r2SCAN meta-GGA predicts that D019 Ni3Al has a formation energy from the elements of -0.41 eV/atom. In experiments on Ni3Al (L1_2, Pm-3m), the formation enthalpy is -37.5 kcal/mol.